First-principles data

Within vdW-DF2, trigonal PtSn2Se6 (P-31m) is found to have an electron effective mass of 0.11 m_e.

orthorhombic CoTiGeSi (Pmn21) was studied in r²SCAN, where its volume equals 13.4 Å³/atom.

A neutral missing Sn atom (v_Sn) in hexagonal SnZr4PN2 (P-6m2) (32-atom host supercell) was studied in HSE, where its density of states within about 0.4 eV of the Fermi level equals 0.318 states/eV per atom.

orthorhombic La8Sb2SeS5 (Fmmm) was studied in PET-MAD-S 1.6 (machine-learned potential), where its shear modulus (Hill average) equals 35.70 GPa, its Young's modulus (Hill average) equals 90.95 GPa, its highest zone-centre vibration of the computed cell equals 254.3 cm⁻¹, its energy of mixing from La4SbSe3 and La4SbS3 in the Pmmm structure equals 11.38 meV/atom, its Poisson's ratio (Hill average) equals 0.274 and its longitudinal speed of sound in a polycrystal equals 4.415 km/s.

In substituting for Hg in CuHgF5 (P-1) (1 in 4) was studied in GGA-PBEsol, where its net spin moment of the cell equals 0.999 μB and its largest spin moment on one atom equals 0.922 μB.

A neutral missing F atom (v_F) (site 3 of 3) in monoclinic CoCaF5 (C2/c) (28-atom cell, chemical potentials of the pure elements) was studied in HSE (remark: not the ground state; doubtful: it includes the strain energy of another functional's geometry), where its formation energy equals 2.83 eV.

A (0 0 1) slab of monoclinic Pd5Pt2 (C2/m) (6.1 Å thick layer) was studied in HSE, where its density of states within about 0.2 eV of the Fermi level equals 0.915 states/eV per atom.

TiPt8 (I4/mmm) was studied in OFR2, where its density of states within about 0.4 eV of the Fermi level equals 0.834 states/eV per atom.